Computed values

Pb3Ni2S5 (Cmmm)
functional: rev-vdW-DF2
cell volume per atom: 21.2 Å³ per atom